Calculated properties

ruthenium monoaluminide (Pm-3m, No. 221), Be diffusion via vacancies, substituting for Al, as a complex with a vacant Al site
functional: r2SCAN
remark: not checked against measurements; the vacancy wasn't relaxed in its final electronic state; in the lowest pair an atom of Ru has filled the Al vacancy and left its own site empty
E_b(solute–vacancy), with E_b > 0 for attraction: 0.05 eV

HfZrO4 (Pc), F on O's site next to La on Hf's site, an ordered alloy, in its lowest form at each charge
functional: HSE06
remark: the supercell may bias an open shell's anisotropy; a charge isn't stable at this strain; not checked against measurements
change in defect formation energy at -2% biaxial strain in the (001) plane for charge state -1, with the Fermi level at the VBM: 520 meV
ΔE^f (q = -1, E_F = E_v, σ ∥ [100], ε = +1%): -41 meV

(111) face of bare platinum, ordered monolayer of the carboxylic acid C8H8O2 (R-COOH → RCOO* + ½ H2, R = benzyl), Γ = 3.75 molecules nm⁻², 1/cell
functional: rev-vdW-DF2
remark: this kind of calculation missed its lab check; such tilts were far too large
θ_tilt of the chains (vs surface normal): 70 °

β-Si3N4(0001) with 6.0 NH2 and 6.0 NH per nm², band of the antisymmetric N-H stretch of hydrogen-bonded NH2 bonded to Si (mixed with the antisymmetric N-H stretch of weakly hydrogen-bonded NH2 bonded to Si; one mode per cell) at the reacting site after the step Ru(dmbd)(CO)3 → Ru(dmbd)(CO)2* + CO (dmbd = 2,3-dimethylbutadiene), 1.5 nm² cell
functional: PBEsol
remark: not checked against measurements; the product may have lower forms
I_IR per cell (E ⊥ surface): 57 km/mol

MgAl2O4 spinel (Fd-3m), Ce on Al's site
functional: G0W0@r2SCAN + r2SCAN relaxation energies
remark: less sure for a partly filled d or f shell; the host's gap may be too narrow; not converged with the cell's size; not checked against measurements
(+/0) level relative to the valence band maximum: 4.49 eV

monoclinic HfO2 (P21/c), S on O's site next to Zr on Hf's site, charge -1, spin 1/2, on the O site with 3 Hf at a mean 2.08 Å, about C1 symmetry, nucleus: Hf with 6 O at 2.04 to 2.34 Å and 1 S at 2.37 Å, 4.47 Å from the atom with the most spin
functional: DD-PBE0 on HSE06 geometries
net unpaired spin inside the atomic Voronoi polyhedron: 0.004 electrons

gallium(III) phosphide, H interstitial next to a Mg dopant on a Ga site, charge 0, atom: Mg with 1 H at 1.94 Å and 3 P at 2.39 to 2.42 Å, part of the defect
functional: PBEsol ΔSCF on r2SCAN geometries
remark: such values missed their lab check, which had only other elements; one k-point can split like atoms by about 0.3 eV; the frozen core may make Mg's shifts 10 to 20% too large
Mg 2p core-level binding energy shift relative to substitutional Mg on the Ga site in charge state -1: 0.90 eV

monoclinic (P21/c) ZrO2 with Ba on 6.25% of the cation sites and Nb on 12.5% of the cation sites, stress-free, one quasi-random Zr26Nb4Ba2O64 cell
functional: r2SCAN
remark: not checked against measurements
total energy relative to the ferroelectric orthorhombic phase (Pca21): -56.0 meV per formula unit

rhombohedral barium titanium oxide (R3m, No. 160), Mn dopant on a Ti site
functional: r2SCAN with HSE06 band edges
remark: a charge may not be stable; this method missed its lab check on levels
zero-phonon energy for hole capture at a centre of charge -1: 2.28 eV
Franck–Condon shift for hole capture at charge -1: 1.00 eV
mean phonon energy E_ph for capture of a hole by the -1 charge state: 65 meV
Huang–Rhys factor (lower bound) for hole capture in the -1 charge state: 15.3
classical energy barrier for hole capture by multiphonon emission at charge -1: 0.41 eV
emission linewidth at 300 K for hole capture by the -1 charge state: 0.65 eV

monoclinic ZrO2 (P21/c), Nb on Zr's site next to interstitial H, in its lowest form at each charge
functional: HSE06
remark: not checked against measurements
minimum principal component of the elastic dipole tensor for q = 0 (positive = expansive): -5.7 eV
intermediate principal elastic dipole component, charge 0 (sign convention: positive = expansive): -2.3 eV
maximum eigenvalue of the elastic dipole tensor P_ij for q = 0 (positive = expansive): -0.3 eV

Hf0.5Zr0.5O2:Sr (Pca2₁, 6.25% cation-site substitution, 3.12% of O sites vacant for charge balance), film orientation (001), biaxial strain 0%, one Hf15Zr15Sr2O62 SQS, switching path: uniform, polar ↔ spacer layer swap
functional: LDA
remark: the same calculation in r2SCAN+rVV10 missed its lab check; real films switch at far lower fields
forward intrinsic coercive field (maximum-slope estimate from the switching path): 6.6 MV/cm
intrinsic coercive field from max. dE/dP along the path, backward switching: 3.2 MV/cm

P21/c ZrO2 with 6.25% of the cations replaced by Sn, polar-phase (111) in-plane lattice, ε_∥ = -2%, this phase in its lowest-energy epitaxial orientation, single quasirandom Zr30Sn2O64 supercell
functional: r2SCAN+rVV10
remark: the monoclinic phase is strongly distorted
ECN(Sn): 5.8
mean bond length of tin atoms: 2.064 Å
ECN(Zr): 6.3
mean bond length of zirconium atoms: 2.123 Å
ECN(O): 3.2
mean bond length of oxygen atoms: 2.123 Å

reaction AlH3(N(CH3)3)* → AlH2(N(CH3)3)* + H* on Al-terminated γ-TiAl(110) precovered with 3.7 N(CH3)2 per nm², slab area 1.37 × 10⁻¹⁴ cm² per cell
functional: harmonic transition-state theory on RPBE//rev-vdW-DF2
remark: the layer rearranges into a higher form than its reference, and a lower one may exist; may be too fast, as any rise to the separated fragments isn't counted
log10(reaction probability per collision from the gas) at 300 °C, site blocking by the layer ignored: -8.0

transgranular (lattice) diffusion of Cu in fcc Rh
functional: PBEsol
remark: the same calculation in r2SCAN missed its lab check
relative energy of substitutional Cu, referenced to the most stable Cu state there: 0.00 eV
energy difference between the substitutional Cu–vacancy pair on Rh sites and the most stable state of Cu there: 2.02 eV

the reaction Ir(EtCp)(chd)* + O* → Ir(chd)* + cyclo[C(CH2CH3)(O)CHCHCHCH]* on Ir(111) precovered with 7.4 O per nm², 1.61 nm² cell, chd: 1,3-cyclohexadiene
functional: optB88-vdW//rev-vdW-DF2
remark: the same calculation in rev-vdW-DF2 missed its lab check on clean surfaces' barriers; includes a transfer of charge that depends on the cell, and is probably overstated; an adsorbed state may be short-lived; the path may rise further; only an estimate, as no saddle converged
activation barrier from reactants adsorbed at infinite separation: 1.43 eV

free-standing fluorite (Fm-3m) CeO2(100) slab with 6 cation layers, surface loading of 1 HCl for every 29 Å² of each face
functional: r2SCAN+rVV10
remark: not checked against measurements; sensitive to the arrangement of H; the k-mesh can miss a band edge
energy from the valence band maximum to the vacuum level (average of both surfaces): 7.82 eV
electron affinity averaged over both surfaces: 5.99 eV
calculated E_g (counting any surface states): 1.82 eV

ZrN (Fm-3m), Rh migration by the vacancy mechanism, on N's site, paired with a vacancy of N, rich limits set by the pure elements or spontaneous vacancies, ignoring other compounds
functional: r2SCAN
remark: this method missed its lab check; diffusion in real samples may be far faster
diffusion activation energy at the equilibrium vacancy concentration under Zr-rich conditions: 3.30 eV
diffusion activation energy at the equilibrium vacancy concentration under N-rich conditions: 5.51 eV

the reactant complex of the gas-phase protolysis Al(CH3CH(CH3)O)(CH3)2 + CH3C(O)OH → Al(CH3C(O)O)(CH3)2 + CH3CH(CH3)OH, singlet
functional: ωB97X-D3(BJ)
relative entropy at 298 K and 1 bar (vs. separated reactants): -175.0 J/(mol K)
Hirshfeld fragment charge (first reactant): -0.24 e

zinc(II) oxide, O vacancy next to an O vacancy, spin state with total moment 1 μB for defect charge +1 and 0 μB for defect charge 0
functional: HSE06
remark: one charge is never the lowest (negative U); the pair isn't bound at some charges; the carrier moves to other atoms on the way, and a lower barrier may exist; such barriers missed their lab check, and real ones can be far lower
classical barrier for hole capture at charge state 0 (configuration-coordinate diagram): 0.28 eV
Marcus hole-capture barrier, q = 0: 0.09 eV

single germanium atom on the (0001) face of magnesium
functional: PBEsol
remark: the same calculation in r2SCAN+rVV10 missed its lab check on barriers
lowest hopping diffusion barrier: 0.109 eV
E_a for exchange with a surface atom: 0.364 eV

gaseous NiO(OH), name: hydroxooxonickel
functional: binary-encounter-Bethe (BEB) theory on G0W0 levels//ωB97X-D3(BJ)
remark: not checked against measurements
maximum total electron-impact ionization cross section: 7.12 Å²
electron energy E_max at peak ionization cross section: 110 eV

otherwise H-covered 3C-SiC(001)-2×1, reaction NH3(g) → NH2* + H* (dissociative adsorption) at the two atoms of one dimer (bare Si and bare Si), 1.52 nm² cell
functional: RPBE//r2SCAN+rVV10
remark: not checked against measurements
E_ads of the unreacted molecule (negative = bound): -1.09 eV
reaction energy from separated reactants to product: -2.66 eV

ordered GeSe0.75S0.25 (P-1, No. 2), Li dopant on a Ge site, at the 2i position of the ordered alloy, a site surrounded by 1 S and 2 Se atoms at 2.53 Å on average
functional: DD-RSH-CAM
r_min(Li–S), charge state q = -1: 2.39 Å
off-center displacement of Li (charge state -1): 0.26 Å

solid V(C13H19)2 (C13H19 has SMILES C=C(C)[CH-]C1=CCC2CC1C2(C)C), molecular solid, space group P212121, 8 formula units in the primitive cell
functional: rev-vdW-DF2
average length of the V–C bonds: 2.219 Å
shortest H···H contact between neighboring molecules: 1.97 Å
min. intermol. C-H dist.: 2.61 Å
shortest C···C contact between neighboring molecules: 3.39 Å

α-quartz SiO2(0001) with 9.7 geminal silanols per nm², then modified (OH replaced by Cl: 6.3 per nm²), recoil ejection of SiCl2 from the surface, kick along the outward normal to the group SiCl2 as a whole, which has 2 Si-O bonds to the surface and whose Si lies 3.86 Å below the highest atom, 1.44 nm² cell at 0 K
functional: HSE06 on r2SCAN geometries
remark: not checked against measurements
energy required to fully detach neutral SiCl2 without re-optimisation of either fragment: 9.93 eV

amorphous oxide with a metal composition of In:Ga:Zn = 2:3:1, O atom (bonded to 1 In, 1 Ga and 1 Zn at 1.87 to 2.14 Å), pristine structure from quench run 8
functional: r2SCAN
remark: such values missed their lab check; a learned potential made the glass
¹⁷O quadrupole coupling C_Q (eQV_zz/h): 3.23 MHz
EFG asymmetry parameter η: 0.87

Zn diffusion along the coincidence interface of Cu(001) with TiN(001), matched at 13:9 surface cells, rotated by 33.7°, TiN strained by 1.5% and 1.5%
functional: r2SCAN
remark: this method missed its lab check; an idealized interface
Arrhenius activation energy for diffusion along [110], including any point-defect formation term: 0.98 eV
Arrhenius activation energy for diffusion along [-110], including any point-defect formation term: 0.98 eV
activation energy in the easiest direction minus the bulk value: -0.93 eV
ΔQ + E_seg for the direction of lowest activation energy, with ΔQ = Q_gb − Q_bulk: -1.07 eV

the reaction N(CH3)2* → CH3NCH2* + H* on Si-terminated Mo3Si(110) precovered with 8.9 C per nm², 1.35 nm² cell
functional: rev-vdW-DF2
remark: this method missed its lab check on clean surfaces' barriers; the barrier may be too high, as the path starts above the reactants' lowest state; the surface itself rearranges; the layer rearranges into a higher form than its reference, and a lower one may exist; may include a further rebuilding of the surface
transition-state energy relative to that on the clean surface, both referenced to the gas phase: 0.07 eV

wurtzite AlN (P63mc), As on Al's site, charge -1, 1 unpaired electron, no free-carrier scattering, averaged over directions
functional: PBEsol (partly with r2SCAN force constants) + T-matrix and Boltzmann transport
remark: the same calculation in r2SCAN missed its lab check on dopants that give free carriers; the defect's scattering is probably a little low; leaves out scattering by the defect's spin or reorientation; from a small supercell, whose images affect the defect strongly
threshold defect concentration (10% decrease in lattice thermal conductivity κ_lat, 300 K): 1.9e+18 cm⁻³
threshold defect concentration (50% decrease in lattice thermal conductivity κ_lat, 300 K): 3e+19 cm⁻³

ZrO2 with the monoclinic P21/c structure, In acceptors on 6.25% of the cation sublattice, O-site vacancies (1.56%) providing charge compensation, polar-phase (001) in-plane lattice, ε_∥ = 0%, this phase in its lowest-energy epitaxial orientation, single quasirandom Zr30In2O63 supercell
functional: r2SCAN
remark: not checked against measurements
energy above the polar Pca2_1 film: -40.7 meV per formula unit

amorphous oxide of In and Zn in the atomic ratio 1:5, Zn atom (with a share of the trapped electrons; neighbours O at 1.96, 2.02 and 2.04 Å; nearest metal In at 2.55 Å; 2.52 Å from the defect) at an O vacancy holding one H (charge -1; as H on metal; the missing O was bonded to 4 Zn; nearest metals Zn at 1.9 Å, Zn at 1.9 Å, Zn at 2.0 Å, Zn at 2.5 Å and In at 3.0 Å)
functional: LAK on r2SCAN geometries
remark: such values missed their lab check; a learned potential made the glass; it may ionize in a larger cell; metals trap two of the electrons, and in HSE06 such forms are almost never as stable as charge +1
⁶⁷Zn C_Q: -18.5 MHz
EFG asymmetry parameter η: 0.58

MoF6 adsorption on fluorinated bixbyite In2O3(111), bridging F coverage 3.4 nm⁻², intact molecule, surface coverage 0.56 nm^-2
functional: ωB97M-V//r2SCAN+rVV10
remark: not checked against measurements; at best metastable, as a reacted form is lower in r2SCAN+rVV10; a bond of the surface opens
E_slab+ads − E_slab − E_ads,free: -1.71 eV